CeMo2Si2C (P4/mmm) by DFT-r2SCAN -> log moment slope with log volume 2.27, hydrostatic bulk modulus 174 GPa
rhombohedral Co5 Ga3 Mn2 (R-3m, no. 166) by DFT-r2SCAN -> log moment slope with log volume 1.15, hydrostatic bulk modulus 179 GPa
Co7Al3 (C2/m) by DFT-r2SCAN -> log moment slope with log volume 0.71, hydrostatic bulk modulus 180 GPa
hexagonal Co3 Dy1 Ga2 (P6/mmm, no. 191) by DFT-r2SCAN (remark: 4f moments left out) -> log moment slope with log volume 1.46, hydrostatic bulk modulus 133 GPa